First-principles data

reaction NiCp(NO)* → Ni(cyclo[CCHCHCHCH])(NO)* + H* on Ni-terminated δ-Ni2Si(100) (axes b < a < c) precovered with 13.4 Si per nm², 1.05 nm² cell | rev-vdW-DF2 (remark: this method missed its lab check on clean surfaces' barriers; the surface itself rearranges; it binds differently on the clean surface) | change in transition-state energy from the clean surface, with both energies relative to the gas: 0.87 eV
low-density a-InGaZnO4 (ρ = 4.75 g/cm³), Ga atom (with a share of the trapped electrons; neighbours O at 1.85, 1.97, 2.06 and 2.27 Å; nearest metal Zn at 2.74 Å; 1.43 Å from the defect) at an O vacancy (charge 0; the missing O was bonded to 2 In and 1 Ga; nearest metals Ga at 1.4 Å, In at 2.0 Å, In at 2.0 Å, Ga at 3.1 Å and Zn at 3.1 Å) | r2SCAN meta-GGA (remark: a learned potential made the glass) | change in atomic-sphere s occupancy Δns (same atom, with the defect minus without): 0.06
an O vacancy with added H near the interface of SiO2 on relaxed Si0.5Ge0.5(001), 0.0 Å into the amorphous SiO2 from interface 1 | HISS (remark: one site in one model; not checked against measurements) | E_bind of H (isolated-atom reference, positive = stable against loss of the atom), same charge 0 with and without the atom: 1.03 eV | E_bind of H (isolated-atom reference, positive = stable against loss of the atom), same charge -1 with and without the atom: 4.33 eV | Eb vs. free H atom (EF = EV of Si0.5Ge0.5, positive when bound): 1.75 eV | binding energy relative to an isolated H atom with the Fermi level at midgap of Si0.5Ge0.5 (positive = bound): 1.16 eV | binding energy with respect to free atomic hydrogen for a Fermi level at the Si0.5Ge0.5 conduction-band edge (positive means favourable): 1.72 eV
elemental ruthenium (space group P63/mmc), pair of substitutional silicon (replacing ruthenium) and interstitial oxygen atoms, 96-site supercell | RPBE on rescaled r2SCAN geometries (remark: not checked against measurements; only an order of magnitude, with no vibrational entropy) | base-10 logarithm of the mass-action constant for pair formation at 100 °C (dilute solution, concentrations per host atom): 16.9 | base-10 logarithm of the mass-action constant for pair formation at 400 °C (dilute solution, concentrations per host atom): 9.4
baddeleyite-type hafnium(IV) oxide, Y_Hf–Al_Hf, charge -1, spin 1/2, about C1 symmetry, nucleus: Hf with 7 O at 2.02 to 2.31 Å, 2.14 Å from the atom with the most spin | DD-PBE0 on HSE06 geometries (remark: this charge is never the stable one; the isotropic part lacks core polarization) | isotropic hyperfine coupling constant of ¹⁷⁷Hf: -22.6 MHz | dipolar ¹⁷⁷Hf hyperfine coupling constant T (A∥ = a_iso + 2T): 0.88 MHz
diamond cubic elemental silicon (space group Fd-3m), Te_Si–Sn_Si, net spin 1 μB at charge +1 and 0 μB at charge 0 | DD-r2SCAN (remark: depends on the cell's size; such barriers missed their lab check, and real ones can be far lower) | Marcus barrier for conduction-band electron capture by the +1 charge state: 0.35 eV
H-covered Ge(111) with one adatom bound to each topmost Ge, etch step (*Ge)GeH3 + HF(g) + H2O(g) → *GeH + GeH3F(g) + H2O(g) (HF breaking the last Ge-Ge back bond, with H2O as the proton's relay), 1.25 nm² cell | transition-state theory on r2SCAN+rVV10 (remark: this method missed its lab check on barriers) | base-10 logarithm of the first-order rate constant in s⁻¹ for reaction of the adsorbed reactant at 25 °C: -15.8 | base-10 logarithm of the first-order rate constant in s⁻¹ for reaction of the adsorbed reactant at 250 °C: -4.8 | base-10 logarithm of the first-order rate constant in s⁻¹ for reaction of the adsorbed reactant at 600 °C: 1.0
a-InGaO (In:Ga = 3:1), O atom (neighbours Ga at 1.86 Å (which has 4 O), In at 2.14 Å (6 O), In at 2.32 Å (6 O), In at 2.39 Å (6 O)), defect-free, quenched sample 7 | r2SCAN meta-GGA (remark: not checked against measurements; a learned potential made the glass) | initial-state O 1s core-level shift (CLS) from the mean O binding energy in the defect-free film: -0.03 eV
alpha-Al2O3 (space group R-3c), C on O's site next to Zn on Al's site, in its lowest form at each charge | HSE06 hybrid DFT (remark: not checked against measurements) | double donor level (+2/+1) above Ev: 3.03 eV | pressure coefficient of the energy separation from the VBM up to the (+2/+1) level: -13 meV/GPa | ∂(E_CBM − ε(+2/+1))/∂P: 64 meV/GPa
a-In–Ga–Zn–O with cation ratio In:Ga:Zn = 2:1:2, Ga atom (with a share of the trapped electrons; neighbours O at 1.92, 1.93 and 1.94 Å; nearest metal Zn at 2.45 Å; 1.74 Å from the defect) at an O vacancy (charge 0; the missing O was bonded to 1 In, 1 Ga and 1 Zn; nearest metals Ga at 1.7 Å, Zn at 1.8 Å, Zn at 2.6 Å, In at 2.9 Å and Ga at 3.7 Å) | HSE06 ΔSCF on r2SCAN geometries (remark: not checked against measurements; a learned potential made the glass) | Ga 2p core-level binding energy shift relative to the Ga average in the defect-free film: -0.63 eV
a-GaZnO (Ga:Zn = 5:1), Zn atom (neighbours O at 1.92, 1.92 and 1.96 Å; H at 1.62 Å; nearest metal Ga at 2.85 Å; 1.62 Å from the defect) at interstitial H (charge -1; as H on metal; nearest metals Zn at 1.6 Å, Ga at 1.8 Å, Ga at 2.7 Å, Ga at 2.8 Å and Ga at 2.8 Å) | HSE06 ΔSCF on r2SCAN geometries (remark: not checked against measurements; a learned potential made the glass; usually not the lowest form at this charge; without the cell's charged background, about 0.2 eV higher per unit of positive charge) | Zn 2p core-level binding energy shift relative to the Zn average in the defect-free film: 0.14 eV
the reaction CH3F* → CH3* + F* on Al-terminated NiAl(100) | harmonic transition-state theory on RPBE//rev-vdW-DF2 (remark: a structure isn't fully relaxed; the program warned about an electronic state) | decadic logarithm of the forward rate coefficient in s⁻¹ at 200 °C: 11.2 | decadic logarithm of the forward rate coefficient in s⁻¹ at 300 °C: 11.6 | decadic logarithm of the forward rate coefficient in s⁻¹ at 400 °C: 11.8 | log10 of the reverse reaction rate per site in s⁻¹ at unit coverages and 300 °C: -16.0 | log10 of the reactive sticking coefficient at 300 °C: -3.6
otherwise bare (10-10) surface of β-Si3N4 with 3.0 H adatoms per nm², 1.32 nm² cell | r2SCAN+rVV10 (remark: a rebuilt layer, which a real surface needn't reach) | mean net atomic charge (Bader) before modification, surface Si that gains 1 added H neighbours: 3.11 e | avg. Bader partial charge, surface Si carrying 1 added H, after modification: 3.13 e | initial mean bond distance to back-bonded N neighbors, intact bonds, for surface Si that takes up 1 added H: 1.688 Å | mean bond distance from surface Si carrying 1 added H to its back-bonded N neighbors, intact bonds, after modification: 1.730 Å
pristine (110) face of RuAl, ordered monolayer of the carboxylic acid C5H10O2 (R-COOH → RCOO* + ½ H2, R = butyl), 3.99 molecules per nm², 1 per cell | rev-vdW-DF2 (remark: not checked against measurements; r2SCAN+rVV10's magnetism here may be an artefact) | energy change per molecule on reaction of the gas with the uncoated surface (negative if energy is released): -1.58 eV | energy change per unit area on reaction of the gas with the uncoated surface (negative if energy is released): -6.3 eV/nm² | bare-substrate work function: 4.95 eV
quartz (silicon(IV) oxide) (space group P3221), Ge_Si–Ga_Si, charge 0, spin 1/2, about C1 symmetry | DD-PBE0 on HSE06 geometries (remark: HSE06, which gave the structure, may spread the hole too far) | net spin magnetization summed over all Ga sites: -0.01 electrons | net spin magnetization summed over all Ge sites: -0.01 electrons | net spin magnetization summed over all O sites: 1.02 electrons | net spin magnetization summed over all Si sites: 0.00 electrons
gaseous CFCl2, name: dichlorofluoromethyl radical | binary-encounter-Bethe (BEB) theory on G0W0 levels//ωB97X-D3(BJ) (remark: not checked against measurements) | ionization rate constant Kiz for Maxwellian electrons at Te = 2 eV: 1.4e-16 m³/s | ionization rate constant Kiz for Maxwellian electrons at Te = 3 eV: 1.3e-15 m³/s | ionization rate constant Kiz for Maxwellian electrons at Te = 5 eV: 9.8e-15 m³/s | ionization rate constant Kiz for Maxwellian electrons at Te = 10 eV: 5.6e-14 m³/s
Si2CN4 (space group Aea2), interstitial Ta | HSE06 hybrid DFT (remark: a lower state may be missing; a charge may not be stable; a further charge may be stable; the carriers may be the host's own; this method missed its lab check) | maximum stable charge state: 4 e
CH3C-covered Al/Cu-terminated η2-CuAl(001) surface (axes b < c < a), 1.23 nm² cell | rev-vdW-DF2 (remark: the surface itself rearranges) | WF at 4.9 per nm²: 4.02 eV | mean Bader partial charge summed over each adsorbate, at 4.9 adsorbates per square nanometer: -1.65 e | WF at 5.7 per nm²: 3.98 eV | mean Bader partial charge summed over each adsorbate, at 5.7 adsorbates per square nanometer: -1.62 e | WF at 8.1 per nm²: 4.02 eV | mean Bader partial charge summed over each adsorbate, at 8.1 adsorbates per square nanometer: -1.62 e
bare Au(111) facet, reaction CoCp(CO)2 → Co(C5H5)(CO)* + CO* (dissociative adsorption), 1.16 nm² cell | transition-state theory on rev-vdW-DF2//r2SCAN+rVV10 (remark: r2SCAN+rVV10 missed its lab check on barriers) | log₁₀ of the first-order rate constant for reaction from the adsorbed state, in s⁻¹, at 300 °C: 6.6 | log₁₀ of the first-order rate constant for reaction from the adsorbed state, in s⁻¹, at 400 °C: 7.7
hexagonal gallium mononitride, H_i–As_N, charge 0, spin 1/2, about Cs symmetry, nucleus: As with 4 Ga at 2.27 to 2.30 Å, part of the defect, 3.21 Å from the atom with the most spin | DD-PBE0 on HSE06 geometries (remark: this charge is never the stable one) | net spin within the atom's Voronoi cell: 0.007 electrons
gaseous [RhCl(PF3)2]2 | PBE0-D3(BJ) | dipole moment: 0.85 D
Se-site Ta in free-standing 2H-WSe2 single layer | rev-vdW-DF2 (remark: not checked against measurements) | neutral defect formation energy, μ_Ta from bcc Ta, μ_Se from solid Se: 4.83 eV
TS(IrCl3 + SiHCl3 → Ir(SiCl3)Cl2 + HCl, gas-phase silylation), triplet path | ωB97X-D3(BJ) | distance between the Ir and Cl atoms of the bond being broken: 2.41 Å | MBO of the breaking Ir–Cl bond: 0.70 | distance between the H and Si atoms of the bond being broken: 2.36 Å | MBO of the breaking H–Si bond: 0.10 | Ir-Si distance (forming bond): 2.30 Å | Mayer bond order of the developing iridium–silicon bond: 0.97
(0001) surface of InN, hydrogen-terminated away from the reaction site, reaction SiH3* + H* → SiH4(g) (recombinative desorption) at two neighbouring top atoms (In-SiH3 and In-H), H on three top atoms in four, 1.30 nm² cell | rev-vdW-DF2//r2SCAN+rVV10 (remark: not checked against measurements) | ΔE to the non-interacting products (reaction energy): 0.83 eV
reaction Rh(acac)(CO)2* → Rh(CO)2* + acac* on Rh(111) precovered with 5.1 C2H5 per nm², 1.57 nm² cell, acac: acetylacetonate | harmonic transition-state theory on RPBE//rev-vdW-DF2 (remark: the barrier may be too high, as the path starts above the reactants' lowest state; a lower path may have been missed; may be too fast, as any rise to the separated fragments isn't counted; the reactant is unbound in this method, so this means little) | decadic logarithm of the forward rate coefficient in s⁻¹ at 200 °C: -22.2 | decadic logarithm of the forward rate coefficient in s⁻¹ at 300 °C: -16.2 | decadic logarithm of the forward rate coefficient in s⁻¹ at 400 °C: -12.0
perovskite BaTiO3 with 4 Ba replaced by Sr and 4 Ti by Zr in a supercell of 8 formula units, one quasi-random cell, stress-free, space group P1, pseudocubic axes a ≤ b ≤ c, single domain at 0 K and fixed strain | r2SCAN+rVV10 with PBEsol's Born charges and ε∞ (remark: this method missed its lab check; the cell is polar, so this may be a frozen ferroelectric's response) | orientationally averaged static dielectric constant: 60.9 | a-axis static dielectric constant: 63.1 | b-axis static k value: 62.8 | εc(0): 56.7
third transition state in the aqueous cleavage of the Si-O bond of Si(OSiH3)2(O⁻)-OSiH3 (a cluster model of SiO2 in an alkali) by acid hydrolysis with H3O⁺, 3 further explicit waters, etchant at 1 mol/L, associative path; at this point: H transfer | B3LYP-D4/C-PCM | Si–O distance to the leaving group: 1.854 Å | imaginary frequency magnitude: 540 cm⁻¹
cobalt metal (space group Fm-3m), freestanding 2.94-nm-thick (100)-oriented thin film, 17 atomic layers, 300 K, current along [001] | DFT (PBEsol) (remark: not checked against measurements; a lower magnetic state may have been missed) | ballistic conductance per unit width at E − EF = -0.2 eV: 54.9 G₀/nm | ballistic conductance per unit width at E − EF = -0.1 eV: 56.8 G₀/nm | ballistic conductance per unit width at E − EF = +0.1 eV: 58.4 G₀/nm | ballistic conductance per unit width at E − EF = +0.2 eV: 57.4 G₀/nm
molybdenum mononitride (space group Pnma), Hf in solid solution, rich limits set by the pure elements or spontaneous vacancies, ignoring other compounds | r2SCAN meta-GGA (remark: this method missed its lab check; the perfect host can distort, which makes this less sure; this route is in doubt) | Q (V_Mo mechanism, equilibrium, Mo-rich, from the most stable site): 3.50 eV | equilibrium activation energy for diffusion by the Mo vacancy mechanism, relative to its most stable site (N-rich limit): 2.48 eV
BH2 on the (321) surface of molybdenum precovered with 10.8 fluorine atoms per nm², 1.11 nm² cell | rev-vdW-DF2 | shortest B–Mo bond length between adsorbate and surface: 2.27 Å | shortest H–Mo bond length between adsorbate and surface: 1.85 Å | r_max(B–H), adsorbate-internal bonds: 1.35 Å
slab model of the monoclinic ZrO2 (010) surface (P21/c, free-standing, 6 cation layers), with 2 H2O taken up on each face per 27 Å² cell | HSE06 on r2SCAN+rVV10 geometries (remark: not checked against measurements; sensitive to the arrangement of H) | magnitude of the vacuum-level step across the film: 0.00 eV | ionization potential change ΔI compared with the bare slab (bulk valence band top to vacuum level, both faces averaged): -2.03 eV
uncoated rutile-phase TiO2(110), ordered monolayer of the thiol C12H10S (R-SH → RS* + H*, R = biphenyl-4-yl, H* on a surface anion) | optB88-vdW on rev-vdW-DF2 geometries (remark: not checked against measurements; sensitive to the slab's thickness; a small difference, which magnifies errors; at one density or more, not every molecule is bonded to the surface; at one density or more, protons moved, so the layer isn't quite the equation's product) | reaction energy ΔEr per molecule inserted into the monolayer (from 3.49 to 5.23 molecules/nm², negative if downhill): -0.9 eV